Simulation summary

At the one-shot HSE06 on r2SCAN+rVV10 orbitals and geometries level, a free-standing (110) film of 8 cation layers cut from monoclinic (P21/c) Hf0.5Zr0.5O2 (Hf and Zr in alternate planes, with 1 NH3 taken up on each face per 38 Å² cell) (remark: this method missed its lab check; sensitive to the arrangement of H; the k-mesh can miss a band edge) shows an ionization energy from the bulk VBM at the surface with the higher vacuum level of 5.67 eV and a bulk-referenced ionization potential on the side with the lower vacuum level of 5.50 eV.